Computed values

Compound & Space group & System & Functional & Remark & Result \\
\hline
hexagonal ordered Na$_{0.75}$Li$_{0.25}$S & #187 & - & HSE & - & theoretical minimum vertical band gap 2.308 eV \\
Ge5Si9 & R3m & P substituting for Ge (site 1 of 5), 1 in 15 & AM05 & doubtful: it includes the strain energy of another functional's geometry & energy of substitution 0.39 eV \\
orthorhombic SrRuO$_3$ & #74 & N$_\text{O}$ (5-fold site), 1 in 18 & WC & doubtful: it includes the strain energy of another functional's geometry & energy of substitution 2.02 eV \\
orthorhombic Ru$_3$Rh & #59 & (0 1 0) slab, 6.5 Å film & GGA-PBE & - & D(E) averaged from about 0.2 eV below to about 0.2 eV above E$_F$ 1.408 states/eV per atom \\